Simulation summary

Formula & System & Theory & Remark & Result \\
\hline
reaction in water of the NH$_{2}$O⁻ anion with the silicon nitride model compound Si(OH)$_{3}$-NH$_{2}$ to break the Si–N bond & 3 added explicit waters, c(etchant) = 1 mol/L, along the associative path & LC-ωPBE-D3(BJ)/SMD//B3LYP-D4 & this method missed its lab check & Gibbs energy of the reactant complex relative to the separated reactants (25 °C) -18.6 kJ/mol; Gibbs energy of the first transition state relative to the separated reactants (Si-O forms, 25 °C) 20.7 kJ/mol; Gibbs energy of the first intermediate relative to the separated reactants (adduct, 25 °C) 11.6 kJ/mol; Gibbs energy of the second transition state relative to the separated reactants (H transfer, 25 °C) 24.2 kJ/mol; Gibbs energy of the second intermediate relative to the separated reactants (adduct, 25 °C) 4.7 kJ/mol; Gibbs energy of the third transition state relative to the separated reactants (H transfer, 25 °C) 5.9 kJ/mol \\
Si–Si cleavage step in silicon wet etching by aqueous OH⁻ with N(CH$_{3}$)$_{4}$⁺ (cluster model SiH$_{2}$(SiH$_{3}$)-SiH$_{3}$) & 3 additional explicit water molecules, 1 M preassociated etchant, associative pathway & LC-ωPBE-D3(BJ)/SMD//B3LYP-D4 & this method missed its lab check & Gibbs energy of the reactant complex relative to the separated reactants (25 °C) 28.5 kJ/mol; Gibbs energy of the first transition state relative to the separated reactants (Si-O forms, 25 °C) 52.8 kJ/mol; Gibbs energy of the first intermediate relative to the separated reactants (adduct, 25 °C) 38.1 kJ/mol; Gibbs energy of the second intermediate relative to the separated reactants (with the bond broken and a new group on the center, 25 °C) 49.5 kJ/mol; Gibbs energy of the product complex relative to the separated reactants (25 °C) -57.3 kJ/mol \\
attack of HF$_{2}$⁻(aq) that breaks the Hf–O bond of Hf(OH)$_{3}$-OSi(OH)$_{3}$ (a cluster representing hafnium silicate) & plus 3 explicit H2O, etchant conc. 1 M, route beginning with attachment of the incoming group to the metal & PBE0-D3(BJ)/SMD//B3LYP-D4 & this method missed its lab check; includes the metal's uptake of water; the metal may hold too few waters; forms with a further bridge, which can be much lower, were left out & Gibbs energy of the reactant complex relative to the separated reactants (25 °C) -48.5 kJ/mol; Gibbs energy of the first transition state relative to the separated reactants (Hf-F forms, 25 °C) -13.1 kJ/mol; Gibbs energy of the first intermediate relative to the separated reactants (with the bond whole and a new group other than water on the metal, 25 °C) -88.3 kJ/mol; Gibbs energy of the second transition state relative to the separated reactants (Hf-F forms, 25 °C) -35.9 kJ/mol; Gibbs energy of the second intermediate relative to the separated reactants (with the bond whole and a new group other than water on the metal, 25 °C) -104.5 kJ/mol; Gibbs energy of the third transition state relative to the separated reactants (2 H transfers, 25 °C) -71.4 kJ/mol \\
NH$_{4}$⁺-assisted cleavage by F⁻ of the Si–O bond in a Si(OSiH$_{3}$)(OH)$_{2}$-OSiH$_{3}$ cluster representing SiO$_{2}$ in water & 3 additional explicit water molecules, 1 M preassociated etchant, associative pathway & ωB97M-V/SMD//B3LYP-D4 & this method missed its lab check & Gibbs energy of the reactant complex relative to the separated reactants (25 °C) 14.4 kJ/mol; Gibbs energy of the first transition state relative to the separated reactants (Si-F forms, 25 °C) 35.3 kJ/mol; Gibbs energy of the intermediate relative to the separated reactants (adduct, 25 °C) 24.2 kJ/mol; Gibbs energy of the second transition state relative to the separated reactants (Si-O breaks, 25 °C) 64.5 kJ/mol; Gibbs energy of the product complex relative to the separated reactants (25 °C) 34.5 kJ/mol \\
the aqueous oxidation of the Si-C bond of SiF3-CH3 (a cluster model of a low-k organosilicate) by peracetic acid & 3 further explicit waters, etchant at 1 mol/L, multistep oxidation & ωB97M-V/C-PCM//B3LYP-D4 & this method missed its lab check & Gibbs energy of the reactant complex relative to the separated reactants (25 °C) 31.1 kJ/mol; Gibbs energy of the first transition state relative to the separated reactants (2 Si-O bonds form and H transfer, 25 °C) 81.0 kJ/mol; Gibbs energy of the intermediate relative to the separated reactants (adduct, 25 °C) 67.1 kJ/mol; Gibbs energy of the product complex relative to the separated reactants (25 °C) -300.0 kJ/mol \\
aqueous-phase hydrolysis of the Si-N linkage by H$_{3}$O⁺ in the Si(CH$_{2}$SiH$_{3}$)(OH)$_{2}$-NHSiH$_{3}$ cluster representing SiCN & 3 added explicit waters, c(etchant) = 1 mol/L, along the associative path & r2SCAN-D4/SMD//B3LYP-D4 & this method missed its lab check & Gibbs energy of the reactant complex relative to the separated reactants (25 °C) 18.4 kJ/mol; Gibbs energy of the first transition state relative to the separated reactants (Si-O forms, 25 °C) 41.4 kJ/mol; Gibbs energy of the intermediate relative to the separated reactants (adduct, 25 °C) 27.8 kJ/mol; Gibbs energy of the second transition state relative to the separated reactants (Si-N breaks and H transfer, 25 °C) 37.3 kJ/mol; Gibbs energy of the product complex relative to the separated reactants (25 °C) -31.3 kJ/mol \\
aqueous Si(OH)$_{3}$-Cl + OH⁻ reaction (Si-Cl bond broken) & 3 more waters included explicitly, 1 mol dm⁻³ etchant, proceeds directly with no adduct & PBE0-D3(BJ)/SMD//B3LYP-D4 & this method missed its lab check & Gibbs energy of the reactant complex relative to the separated reactants (25 °C) -31.6 kJ/mol; Gibbs energy of the transition state relative to the separated reactants (Si-O forms, Si-Cl breaks and 2 H transfers, 25 °C) 14.2 kJ/mol; Gibbs energy of the product complex relative to the separated reactants (25 °C) -116.9 kJ/mol \\
aqueous cleavage of the Si-O bond of Si(OCH3)2(CH=CH2)-OCH3 by acid hydrolysis with H3O⁺ & 3 added explicit waters, c(etchant) = 1 mol/L, along the associative path & ωB97M-V/C-PCM//B3LYP-D4 & this method missed its lab check; probably too high, as the hydronium must stay beside the bond & Gibbs energy of the reactant complex relative to the separated reactants (25 °C) 23.2 kJ/mol; Gibbs energy of the first transition state relative to the separated reactants (Si-O forms and H transfer, 25 °C) 77.7 kJ/mol; Gibbs energy of the intermediate relative to the separated reactants (adduct, 25 °C) 65.1 kJ/mol; Gibbs energy of the second transition state relative to the separated reactants (Si-O breaks and H transfer, 25 °C) 66.7 kJ/mol; Gibbs energy of the product complex relative to the separated reactants (25 °C) 19.0 kJ/mol \\
HF attack with Si–N bond breaking at the Si(NH$_{2}$)$_{2}$-NH site of a Si(NH$_{2}$)$_{2}$NH(SiH$_{2}$NH)$_{2}$ ring cluster representing silicon nitride in aqueous medium & 3 added explicit waters, c(etchant) = 1 mol/L, along the associative path & r2SCAN-D4/SMD//B3LYP-D4 & this method missed its lab check & Gibbs energy of the reactant complex relative to the separated reactants (25 °C) -7.5 kJ/mol; Gibbs energy of the first transition state relative to the separated reactants (Si-F forms, 25 °C) 18.6 kJ/mol; Gibbs energy of the first intermediate relative to the separated reactants (adduct, 25 °C) -31.6 kJ/mol; Gibbs energy of the second intermediate relative to the separated reactants (adduct, 25 °C) 4.4 kJ/mol; Gibbs energy of the third transition state relative to the separated reactants (H transfer, 25 °C) 6.0 kJ/mol; Gibbs energy of the third intermediate relative to the separated reactants (adduct, 25 °C) -12.3 kJ/mol \\
H$_{3}$O⁺-assisted cleavage of the Si–N bond of Si(OH)$_{3}$-N(SiH$_{3}$)$_{2}$ (a Si3N4 model cluster) by H$_{3}$PO$_{4}$ in water & 3 additional explicit water molecules, 1 M preassociated etchant, associative pathway & ωB97M-V/SMD//B3LYP-D4 & this method missed its lab check & Gibbs energy of the reactant complex relative to the separated reactants (25 °C) 16.6 kJ/mol; Gibbs energy of the first transition state relative to the separated reactants (Si-O forms, 25 °C) 49.9 kJ/mol; Gibbs energy of the intermediate relative to the separated reactants (adduct, 25 °C) 22.0 kJ/mol; Gibbs energy of the second transition state relative to the separated reactants (Si-N breaks, 25 °C) 27.6 kJ/mol; Gibbs energy of the product complex relative to the separated reactants (25 °C) -20.4 kJ/mol \\
H$_{3}$O⁺-promoted Si–N hydrolysis of the hydrogen-rich nitride or polysilazane cluster model SiH(NH$_{2}$)$_{2}$-NHSiH$_{3}$ in water & 3 added explicit waters, c(etchant) = 1 mol/L, along the associative path & LC-ωPBE-D3(BJ)/SMD//B3LYP-D4 & this method missed its lab check & Gibbs energy of the reactant complex relative to the separated reactants (25 °C) -15.4 kJ/mol; Gibbs energy of the first transition state relative to the separated reactants (Si-O forms, 25 °C) -1.1 kJ/mol; Gibbs energy of the first intermediate relative to the separated reactants (adduct, 25 °C) -26.6 kJ/mol; Gibbs energy of the second intermediate relative to the separated reactants (adduct, 25 °C) -0.4 kJ/mol; Gibbs energy of the third intermediate relative to the separated reactants (adduct, 25 °C) -73.2 kJ/mol; Gibbs energy of the fourth transition state relative to the separated reactants (Si-O forms, 25 °C) -32.6 kJ/mol \\
Ge-H oxidation of GeH(GeH$_{3}$)F-H (Ge cluster model) by CH3COOOH(aq) & 3 extra explicit H2O, [etchant] = 1 M, multistep oxidation pathway & ωB97M-V/SMD//B3LYP-D4 & this method missed its lab check & Gibbs energy of the reactant complex relative to the separated reactants (25 °C) 23.0 kJ/mol; Gibbs energy of the intermediate relative to the separated reactants (adduct, 25 °C) 23.3 kJ/mol; Gibbs energy of the product complex relative to the separated reactants (25 °C) -360.2 kJ/mol \\
HF$_{2}$⁻ attack on cluster-modeled low-k organosilicate (Si(CH$_{3}$)$_{2}$(OH)-OSi(OH)$_{3}$) in water with Si-O bond rupture & 3 more waters included explicitly, 1 mol dm⁻³ etchant, proceeds directly with no adduct & LC-ωPBE-D3(BJ)/SMD//B3LYP-D4 & this method missed its lab check & Gibbs energy of the reactant complex relative to the separated reactants (25 °C) 5.5 kJ/mol; Gibbs energy of the transition state relative to the separated reactants (Si-F forms, Si-O breaks and H transfer, 25 °C) 89.0 kJ/mol; Gibbs energy of the product complex relative to the separated reactants (25 °C) 16.0 kJ/mol \\
F⁻-induced scission of the Ge-H bond of GeH(GeH$_{3}$)$_{2}$-H (a Ge model cluster) in water & 1 further explicit water, etchant at 1 mol/L, direct path with no adduct & LC-ωPBE-D3(BJ)/SMD//B3LYP-D4 & this method missed its lab check; with so few waters the separated reactants lie too high, so the etchant seems too reactive & Gibbs energy of the reactant complex relative to the separated reactants (25 °C) 25.7 kJ/mol; Gibbs energy of the transition state relative to the separated reactants (Ge-F forms, Ge-H breaks and H transfer, 25 °C) 159.0 kJ/mol; Gibbs energy of the product complex relative to the separated reactants (25 °C) 41.1 kJ/mol \\
the aqueous cleavage of the Si-O bond of Si(CH3)(OH)2-OSiH3 (a cluster model of a low-k organosilicate) by HF2⁻ & 3 further explicit waters, etchant at 1 mol/L, associative path & LC-ωPBE-D3(BJ)/SMD//B3LYP-D4 & this method missed its lab check & Gibbs energy of the reactant complex relative to the separated reactants (25 °C) 17.0 kJ/mol; Gibbs energy of the first transition state relative to the separated reactants (Si-F forms and H transfer, 25 °C) 65.1 kJ/mol; Gibbs energy of the intermediate relative to the separated reactants (adduct, 25 °C) 52.0 kJ/mol; Gibbs energy of the second transition state relative to the separated reactants (Si-O breaks and H transfer, 25 °C) 59.3 kJ/mol; Gibbs energy of the product complex relative to the separated reactants (25 °C) 15.5 kJ/mol \\
aqueous-phase hydrolysis of the Ti-O linkage by H$_{3}$O⁺ in the Ti(OH)$_{2}$F-OTi(OH)$_{3}$ cluster representing TiO$_{2}$ & 3 additional explicit water molecules, 1 M etchant, hydrolysis & PBE0-D3(BJ)/SMD//B3LYP-D4 & this method missed its lab check; includes the metal's uptake of water; the metal may hold too few waters; forms with a further bridge, which can be much lower, were left out & Gibbs energy of the reactant complex relative to the separated reactants (25 °C) -1.7 kJ/mol; Gibbs energy of the transition state relative to the separated reactants (Ti-O breaks, 25 °C) 35.2 kJ/mol; Gibbs energy of the product complex relative to the separated reactants (25 °C) 26.8 kJ/mol \\
the aqueous oxidation of the Si-H bond of Si(SiH3)(NH2)(OH)-H (a cluster model of silicon with nitrogen) by H2O2 & 3 further explicit waters, etchant at 1 mol/L, multistep oxidation & ωB97M-V/C-PCM//B3LYP-D4 & this method missed its lab check & Gibbs energy of the reactant complex relative to the separated reactants (25 °C) 34.0 kJ/mol; Gibbs energy of the first transition state relative to the separated reactants (Si-O forms and H transfer, 25 °C) 56.9 kJ/mol; Gibbs energy of the first intermediate relative to the separated reactants (adduct, 25 °C) 56.7 kJ/mol; Gibbs energy of the second transition state relative to the separated reactants (3 H transfers, 25 °C) 62.3 kJ/mol; Gibbs energy of the second intermediate relative to the separated reactants (adduct, 25 °C) -15.6 kJ/mol; Gibbs energy of the product complex relative to the separated reactants (25 °C) -431.7 kJ/mol \\
Ge wet-etch step modeled by Ge-Ge cleavage of the GeH$_{2}$(GeH$_{3}$)-GeH$_{3}$ cluster with H$_{3}$PO$_{4}$ in water & 3 more waters included explicitly, 1 mol dm⁻³ etchant, proceeds directly with no adduct & PBE0-D3(BJ)/SMD//B3LYP-D4 & this method missed its lab check & Gibbs energy of the reactant complex relative to the separated reactants (25 °C) 28.0 kJ/mol; Gibbs energy of the first transition state relative to the separated reactants (Ge-O forms, Ge-Ge breaks and H transfer, 25 °C) 168.2 kJ/mol; Gibbs energy of the intermediate relative to the separated reactants (with the bond broken and a new group on the center, 25 °C) 154.8 kJ/mol; Gibbs energy of the product complex relative to the separated reactants (25 °C) 40.7 kJ/mol \\
F⁻-induced scission of the Ge-H bond of Ge(GeH$_{3}$)(OH)$_{2}$-H (a Ge model cluster) in water & 3 added explicit waters, c(etchant) = 1 mol/L, along the associative path & r2SCAN-D4/SMD//B3LYP-D4 & this method missed its lab check & Gibbs energy of the reactant complex relative to the separated reactants (25 °C) 20.6 kJ/mol; Gibbs energy of the first transition state relative to the separated reactants (Ge-F forms, 25 °C) 45.1 kJ/mol; Gibbs energy of the first intermediate relative to the separated reactants (adduct, 25 °C) 38.2 kJ/mol; Gibbs energy of the second transition state relative to the separated reactants (Ge-H breaks, 25 °C) 118.1 kJ/mol; Gibbs energy of the second intermediate relative to the separated reactants (with the bond broken and a new group on the center, 25 °C) 116.3 kJ/mol; Gibbs energy of the third transition state relative to the separated reactants (2 H transfers, 25 °C) 122.4 kJ/mol \\
reaction of HF with SiH$_{2}$F–GeH$_{3}$ (model compound for SiGe) that cleaves the Si–Ge linkage in aqueous solution & 3 added explicit waters, c(etchant) = 1 mol/L, along the associative path & ωB97M-V/SMD//B3LYP-D4 & this method missed its lab check & Gibbs energy of the reactant complex relative to the separated reactants (25 °C) 25.3 kJ/mol; Gibbs energy of the first transition state relative to the separated reactants (Si-F forms and H transfer, 25 °C) 31.3 kJ/mol; Gibbs energy of the first intermediate relative to the separated reactants (adduct, 25 °C) 25.8 kJ/mol; Gibbs energy of the second transition state relative to the separated reactants (Si-Ge breaks, 25 °C) 70.0 kJ/mol; Gibbs energy of the second intermediate relative to the separated reactants (with the bond broken and a new group on the center, 25 °C) 50.5 kJ/mol; Gibbs energy of the third transition state relative to the separated reactants (2 H transfers, 25 °C) 58.1 kJ/mol \\
the aqueous cleavage of the In-O bond of In(OH)2(H2O)-OIn(OH)2(H2O) (a cluster model of In2O3) by HCl & 3 further explicit waters, etchant at 1 mol/L, its parts already together, a path on which the metal first binds the new group & r2SCAN-D4/SMD//B3LYP-D4 & this method missed its lab check; includes the metal's uptake of water; the metal may hold too few waters; forms with a further bridge, which can be much lower, were left out & Gibbs energy of the reactant complex relative to the separated reactants (25 °C) -83.4 kJ/mol; Gibbs energy of the first transition state relative to the separated reactants (In-Cl forms, 25 °C) -67.9 kJ/mol; Gibbs energy of the intermediate relative to the separated reactants (with the bond whole and a new group other than water on the metal, 25 °C) -106.4 kJ/mol; Gibbs energy of the second transition state relative to the separated reactants (In-O breaks and H transfer, 25 °C) -75.4 kJ/mol; Gibbs energy of the product complex relative to the separated reactants (25 °C) -84.5 kJ/mol \\
aqueous-phase hydrolysis of the Si-O linkage by H$_{3}$O⁺ in the Si(OH)$_{3}$-OSi(OH)$_{3}$ cluster representing SiO$_{2}$ & no further explicit waters, etchant at 1 mol/L, associative path & PBE0-D3(BJ)/SMD//B3LYP-D4 & this method missed its lab check; with so few waters the separated reactants lie too high, so the etchant seems too reactive & Gibbs energy of the reactant complex relative to the separated reactants (25 °C) -25.8 kJ/mol; Gibbs energy of the first transition state relative to the separated reactants (Si-O forms, 25 °C) 72.3 kJ/mol; Gibbs energy of the intermediate relative to the separated reactants (adduct, 25 °C) 50.5 kJ/mol; Gibbs energy of the second transition state relative to the separated reactants (Si-O breaks, 25 °C) 59.6 kJ/mol; Gibbs energy of the product complex relative to the separated reactants (25 °C) 19.3 kJ/mol \\
reaction of HF with Si(CH$_{3}$)$_{3}$–NHSiH$_{3}$ (model compound for SiCN) that cleaves the Si–N linkage in aqueous solution & 3 added explicit waters, c(etchant) = 1 mol/L, along the associative path & LC-ωPBE-D3(BJ)/SMD//B3LYP-D4 & this method missed its lab check & Gibbs energy of the reactant complex relative to the separated reactants (25 °C) 15.0 kJ/mol; Gibbs energy of the first transition state relative to the separated reactants (Si-F forms, 25 °C) 39.9 kJ/mol; Gibbs energy of the intermediate relative to the separated reactants (adduct, 25 °C) 4.8 kJ/mol; Gibbs energy of the second transition state relative to the separated reactants (Si-N breaks, 25 °C) 6.6 kJ/mol; Gibbs energy of the product complex relative to the separated reactants (25 °C) -22.6 kJ/mol \\
the aqueous cleavage of the Si-N bond of Si(NH2)2(OH)-NH2 (a cluster model of silicon nitride) by OH⁻ & 3 further explicit waters, etchant at 1 mol/L, associative path & ωB97M-V/C-PCM//B3LYP-D4 & this method missed its lab check & Gibbs energy of the reactant complex relative to the separated reactants (25 °C) 10.5 kJ/mol; Gibbs energy of the first transition state relative to the separated reactants (Si-O forms and H transfer, 25 °C) 71.1 kJ/mol; Gibbs energy of the first intermediate relative to the separated reactants (adduct, 25 °C) 33.4 kJ/mol; Gibbs energy of the second transition state relative to the separated reactants (H transfer, 25 °C) 46.1 kJ/mol; Gibbs energy of the second intermediate relative to the separated reactants (adduct, 25 °C) 22.9 kJ/mol; Gibbs energy of the third transition state relative to the separated reactants (Si-N breaks, 25 °C) 21.1 kJ/mol \\